First-principles data

formula  system  functional  remark  Bader charge of the Zn atom [e]  total Bader charge on the ligands [e]  outward displacement of the Zn atom [angstrom]  shortest surface bond of the Zn atom [angstrom]  number of surface atoms still bonded to the Zn atom
wurtzite-type ZnO(10-10), clean surface  top Zn atom (originally bonded to 3 O) carrying 2 SCH3 (the surface has 2 H on its O atoms), 1.34 nm² cell  r2SCAN+rVV10  a state may be metastable  1.08  -0.83  1.77  2.04  2